Calculated properties

Formula & Space group & Case & Theory & Remark & Result \\
\hline
amorphous SiOCN with 11% H (modelled as Si40O40N18C10H14) & - & reaction Si-N + H2O → Si-OH + H-N of one molecule with one Si-N bond, at one 1.72 Å bond picked as typical, with the attacked Si bonded to 2 O and 2 N, and the leaving N to 3 Si at angles of 122° and 127° to the bond & transition-state theory on r²SCAN+rVV10 & not checked against measurements; the glass is a bond-switching model; the attacked bond doesn't fully break; no tunnelling or back reaction & lg A at 900 °C (prefactor A in s⁻¹, incl. ZPVE contribution) 12.5 \\
Al3Lu & Pm-3m & Al on Lu's site paired with one Lu vacancy & GGA-PBEsol & the same calculation in r2SCAN missed its lab check on diffusion in compounds; a lower path may exist & Em 3.35 eV; diffusion activation energy Q, E_f + Em, stoichiometric composition at 300 °C 6.25 eV \\
OH-terminated disordered RuO2 layer on Ru(0001) at 3.8 OH/nm², modelling native ruthenium oxide & - & tetrakis(dimethylamido)hafnium adsorbed on a full inhibitor layer of (dimethylamino)trimethylsilane (bound by SiMe3(NMe2) + H* → SiC3H9* + C2H7N; 2.5 per nm²), less one molecule per cell,, 1.57 nm² cell & transition-state theory on r²SCAN+rVV10 & not checked against measurements; one patch of a glass that a learned potential made; with estimated vibrations & molecular desorption activation energy from the local Arrhenius slope at 250 °C 0.94 eV; log₁₀ of the Arrhenius prefactor for desorption of the intact molecule, in s⁻¹, at 250 °C 19.1; log10[k_des,mol (s⁻¹)] at 150 °C 7.8; log10[k_des,mol (s⁻¹)] at 250 °C 10.0; log10[k_des,mol (s⁻¹)] at 350 °C 11.5 \\
H-covered Cu(111) surface (atomic H adlayer) & - & 0.9 nm² cell & optB88-vdW//rev-vdW-DF2 & at best metastable in rev-vdW-DF2 & adsorbate formation energy averaged over the layer, 20.0 nm⁻², with the chemical potential set by H2(g) 0.08 eV; adsorbate formation energy averaged over the layer, 22.2 nm⁻², with the chemical potential set by H2(g) 0.21 eV \\
SiO2 on 4H-SiC(11-20) & - & C atom (bonded to 4 Si at 1.83 to 2.10 Å; 1.3 Å from the defect's centre; 0.7 Å into the 4H-SiC from the interface) at an O vacancy (charge 0; 0.6 Å into the amorphous SiO2 from the interface) in a stack & r²SCAN ΔSCF on HSE06 geometries & atoms' shifts narrowly missed their lab check; one small model of the interface & C 1s CLS vs. the mean BE inside defect-free 4H-SiC 0.03 eV \\
fcc Ir(111) / δ-Ni2Si(010) junction & - & listed from the bottom up, matched at 11:2 surface cells, strained by up to 2%, each crystal's close-packed rows turned from the last one's by 1° & PBEsol + Landauer transport & the same calculation in r2SCAN missed its lab check on sharp joins of pure metals; an idealized interface & specific resistance 1.15 fΩ m²; 1 − T̄ for electrons incident from the lower Ir (T̄ = mean transmission probability) 75.9 %; R̄ (incident from the upper Ni2Si) 30.3 %; Landauer conductance per unit area 0.4629 ×10¹⁵ S/m² \\
the gas-phase reaction WBr3 → WBr2 + Br & - & - & a collision-limit estimate on r²SCAN-D4//PBE0-D3(BJ) with Lindemann falloff & not checked against measurements; a ground state's spin is unsure & log10 of the upper limit to the rate constant in s⁻¹ at 300 °C in 100 Pa of N2 -20.0 \\
polar orthorhombic (Pca21) ZrO2 with Mg on 6.25% of the cation sites and compensating vacancies on 3.12% of the O sites & - & (001) film at 0% biaxial strain, one quasi-random Zr30Mg2O62 cell & r²SCAN+rVV10 & not checked against measurements; the polar phase is strongly distorted & a lattice parameter 5.239 Å; b-axis lattice constant 5.067 Å; unit-cell parameter c 5.093 Å \\
Si-O bond breaking by H2O, with assistance from HF, in the water-solvated Si(OH)2F-OSi(OH)3 cluster model of SiO2 & - & 3 further explicit waters, etchant at 1 mol/L, associative path & B3LYP-D4/C-PCM & this method missed its lab check & ΔG(lower → upper point) at T = 25 °C using the barrier-determining pair from ωB97M-V 77.4 kJ mol⁻¹ \\
wurtzite AlN with 16.7% La on the cation sublattice, the La atoms filling neighboring basal planes in turn & - & stress-free, Al40La8N48 cell & DFT-LDA & not checked against measurements & a lattice parameter 3.201 Å; unit-cell parameter c 5.243 Å \\
the gas-phase reaction CF3CHCHC(CF3)O → CF3CHCHCO + CF3 & - & - & optB88-vdW//PBE0-D3(BJ) & not checked against measurements & molar reaction enthalpy at 298 K 294.7 kJ mol⁻¹ \\
polar o-ZrO2 with 6.25% of the cations replaced by Te & - & stress-free, one quasi-random Zr30Te2O64 cell, lowest unconstrained path found for polarization reversal in 32 formula units & r²SCAN+rVV10 & not checked against measurements & energy barrier for polarization reversal 49.4 meV per formula unit \\
bare TiN(100) & - & reaction [C4H9S]* + Ru(EtCp)2 → EtCp* + [C4H9S]Ru(EtCp) (Ru(EtCp)2 = bis(ethylcyclopentadienyl)ruthenium) at a full inhibitor layer of butanethiol (bound by BuSH → C4H9S* + ½ H2; 5.6 per nm²), less one molecule per cell,, 1.78 nm² cell & rev-vdW-DF2//r²SCAN+rVV10 & not checked against measurements; from a constrained structure, not a true saddle; the reference layer relaxed to a lower form & energy of the transition state with respect to the separated reactants 4.40 eV; reaction barrier from the adsorbed state 4.96 eV \\
the gas-phase reaction MoF5(NEt2) → MoF5 + NEt2 & - & - & a collision-limit estimate on CCSD(T)//PBE0-D3(BJ) & not checked against measurements & upper-bound log10 k(p→∞) at 200 °C, with k in s⁻¹ -4.6; upper-bound log10 k(p→∞) at 300 °C, with k in s⁻¹ -0.2; upper-bound log10 k(p→∞) at 400 °C, with k in s⁻¹ 2.8 \\
CoCp(CO)2 adsorbed on Si0.5Ge0.5(100)-(2×1), with one Cl on each dimer atom & - & coverage 0.82 per nm², intact & ωB97M-V//r²SCAN+rVV10 & not checked against measurements; one random arrangement of the alloy & adsorption energy, negative when adsorption is favourable -0.47 eV \\
fluorine interstitial (F_i) in amorphous InGaZnO4 & - & at a site where it rests at charge -1 as a fluoride ion, with F bonded to In at 2.12 Å, In at 2.12 Å, Fermi level at the conduction band minimum, against ½F2 & r²SCAN & a learned potential made the glass; not checked against measurements; one site in one model & formation energy of the defect in the -1 charge state -3.42 eV \\
nickel disilicide & Fm-3m & free-standing 4.04 nm thick (111) film, 39 atomic layers, both faces Si-terminated and cut 0.78 Å above the next Ni layer & RPBE on rescaled r²SCAN geometries & this method missed its lab check on elements' work functions & electron work function 4.49 eV \\
low quartz (silica) & - & Hg_{Si}, net spin 1 μB at charge -1 and 0 μB at charge -2, in a metastable form at charge -1 & HSE & such values missed their lab check & E_rel (q = -1, from the q = -2 geometry) 0.92 eV; S (q = -1, from the q = -2 geometry) 40; effective phonon frequency ħΩ for charge state -1 in the -1/-2 configuration coordinate diagram 16 meV; E_rel (q = -2, from the q = -1 geometry) 1.01 eV; S (q = -2, from the q = -1 geometry) 41; effective phonon frequency ħΩ for charge state -2 in the -1/-2 configuration coordinate diagram 18 meV \\
reaction Mo(acac)3(g) + 1/4 Al(CH3)3(g) → Mo(s) + 1/4 Al(acac)(CH3)2(g) + 5/2 CH3CHCHC(CH3)O(g) + 3/2 CO2(g) & - & acac: acetylacetonate & ωB97M-V with measured sublimation enthalpies & this method missed its lab check & reaction enthalpy at 298 K 0.93 eV \\
hydroxyl-terminated α-Al2O3(0001) (15.3 μ-OH/nm²) & - & band of the O-H stretch of weakly hydrogen-bonded OH bonded to two Al and Hf (2 modes per cell) at the reacting site after the step O-H* + O-HfCl3* → (O)2HfCl2* + HCl (earlier: HfCl4 binds at O-H and loses Cl as HCl), 1.4 nm² cell & rev-vdW-DF2 & such values missed their lab check in r2SCAN+rVV10; the product may have lower forms & intensity-weighted centroid of the harmonic frequencies 3525 cm^-1 \\
amorphous In-Ga-Zn oxide (In:Ga:Zn = 1:3:2) & - & O atom (bonded to 2 Ga and 1 Zn; 2.90 Å from the defect) at interstitial H (charge +1; as a hydroxyl; nearest metals Ga at 2.3 Å, Zn at 2.4 Å, Ga at 3.3 Å, Zn at 3.3 Å and Zn at 3.4 Å) & r²SCAN & not checked against measurements; a learned potential made the glass; without the cell's charged background, about 0.2 eV higher per unit of positive charge; with the core hole its sign may differ & O 1s binding energy shift in the initial-state approximation, relative to the O mean in the pristine film 0.31 eV; change in the atom's initial-state O 1s binding energy on introducing the defect 0.04 eV \\
amorphous Ga-Zn oxide (Ga:Zn = 1:2) & - & O atom (neighbours Zn at 1.87 Å (which has 4 O), Zn at 1.88 Å (4 O), Zn at 1.93 Å (4 O); 2.84 Å from the defect) at an O vacancy holding one H (charge -1; as H on metal; the missing O was bonded to 4 Zn; nearest metals Zn at 1.6 Å, Zn at 1.8 Å, Zn at 1.9 Å, Zn at 2.1 Å and Zn at 2.9 Å) & HSE06 ΔSCF on r²SCAN geometries & not checked against measurements; a learned potential made the glass; it may ionize in a larger cell; metals trap two of the electrons, and in HSE06 such forms are almost never as stable as charge +1; without the cell's charged background, about 0.2 eV higher per unit of positive charge & oxygen 1s core-level binding energy minus its mean value in the film without defects -0.85 eV \\
amorphous Si3N4 with 4.3 NH2 and 4.3 NH per nm² & - & reaction N-[C6H12BO2]* + MoCl5 → N-MoCl4* + [C6H12BO2]Cl at a full inhibitor layer of pinacolborane (bound by HBpin + H* → BC6H12O2* + H2; 1.7 per nm²), less one molecule per cell,, 1.16 nm² cell & HSE06-D3(BJ)//r²SCAN+rVV10 & not checked against measurements; its edge-sharing tetrahedra may be unusually reactive; one patch of a glass that a learned potential made; the slab has a lower form & energy of the transition state with respect to the separated reactants 1.61 eV; reaction barrier from the adsorbed state 3.28 eV; reaction energy to the adsorbed products, relative to the separated reactants -1.43 eV; net reaction energy with reactants and products at infinite separation -1.03 eV \\
the gas-phase reaction Ni(CO)3(SMe2) → Ni(CO)2(SMe2) + CO & - & - & a collision-limit estimate on ωB97M-V//PBE0-D3(BJ) & not checked against measurements; unsure, as CCSD(T) disagrees & upper-bound log10 k(p→∞) at 200 °C, with k in s⁻¹ 7.6; upper-bound log10 k(p→∞) at 300 °C, with k in s⁻¹ 9.4; upper-bound log10 k(p→∞) at 400 °C, with k in s⁻¹ 10.7 \\
Al2O3/GaN(0001) interface & - & O atom (bonded to 3 Al at 1.81 to 1.94 Å; 2.1 Å from the defect's centre; 4.7 Å into the amorphous Al2O3 from the interface at the Ga face (0001) of GaN) at an O vacancy (charge 0; 4.8 Å into the amorphous Al2O3 from the interface at the Ga face (0001) of GaN) in a stack & PBEsol ΔSCF on HSE06 geometries & atoms' shifts narrowly missed their lab check; one small model of the interface; the glass has partly ordered & O 1s binding energy shift relative to the average inside the defect-free amorphous Al2O3 0.01 eV; initial-state contribution to the O 1s core-level shift relative to the mean line position inside defect-free amorphous Al2O3 0.47 eV; screening contribution to the O 1s binding-energy shift with respect to the average inside the a-Al2O3 without the defect -0.46 eV \\
cobalt aluminide & Pm-3m & interstitial sulfur (S_{i}) diffusion, at the highest saddle for diffusion in three dimensions, S next to 2 Co and 3 Al & r²SCAN & run without spin, though r2SCAN would give the crystal moments & d_min(S-Co) 1.95 Å; d_min(S-Al) 2.02 Å; separation of the sulfur atom from the closest ideal S-neighboring aluminum lattice site 1.38 Å; S hop length 1.27 Å \\
the reaction CH3CH(CH2)NCHCHNCH(CH3)CH3* → CH3CH(CH3)NCHCHNC(CH2)CH3* + H* on Ni-terminated δ-Ni2Si(100) (axes b < a < c) & - & - & rev-vdW-DF2 & this method missed its lab check & energy barrier for the surface reaction from the adsorbed initial state 0.68 eV \\
4H-silicon carbide & - & Cd_{Si}, on the hexagonal site of Si, net spin 1 μB at charge -1 and 0 μB at charge -2 & HISS & this method missed its lab check & trap level Et − Ev (1−/2−) 1.67 eV; trap depth Ec − Et (1−/2−) 2.01 eV \\
single Fe atom on freestanding pristine monolayer 1T-ZrS2 & - & where it lands, in a periodic sheet of 48 atoms & HSE06+rVV10 on r²SCAN+rVV10 geometries & - & highest occupied molecular orbital (HOMO) energy with respect to the vacuum on the atom's side of the sheet -5.78 eV; LUMO level, with the atom-side vacuum level as zero -4.82 eV \\
wurtzite Al0.67Sc0.33N with Mg on 4.17% of the cation sites and O on 4.17% of the anion sites & - & stress-free, one quasi-random Al30Sc16Mg2N46O2 cell, uniform polarization reversal through the layered hexagonal structure & r²SCAN & the same calculation in r2SCAN+rVV10 missed its lab check; real films switch at far lower fields & intrinsic coercive field from max. dE/dP along the path, forward switching 11.5 MV/cm; intrinsic coercive field from the maximum slope of the switching path, backward 11.6 MV/cm \\
OH on the (111) surface of rhodium precovered with 6.0 CH3C species per nm² & - & 1.01 nm² cell & rev-vdW-DF2 & this method missed its lab check on clean surfaces & formation energy relative to H2O(g) and H2(g) 0.17 eV; shift in adsorption energy vs. the clean surface (positive if weaker) 0.19 eV \\
SnO2 (P42/mnm) with Mo on 4.17% of the Sn sites (1.1×10²¹ cm⁻³) & - & periodic array of neutral dopants, at the undoped r2SCAN lattice, no spin-orbit coupling & HSE06 on r²SCAN geometries & not checked against measurements & total magnetic moment per dopant 2 μ_B; on-site magnetic moment of molybdenum 1.70 μ_B; spin magnetic moment on the atoms coordinating Mo 0.01 μ_B \\